DFT results

monoclinic MoO3H2 (Cc) | r²SCAN+D4 | calculated density 3.82 g/cm^3 | E_hull (compound itself excluded from the hull) 182 meV per atom